SrCaNI (space group P-3m1, trigonal) was studied in r2SCAN+SOC, where its mean electron mass equals 0.70 m_e.

Within hybrid DFT (HSE06), V<sub>3</sub>Ni<sub>2</sub> (space group I4/mmm, tetragonal) is found to have a calculated band gap of 0.00 eV.